DFT results

Pb2SSe, two-dimensional structure by PBEsol (remark: doubtful) → electron affinity 3.17 eV
Hf3S5Se, two-dimensional structure by optB88-vdW (remark: doubtful) → electron affinity 5.25 eV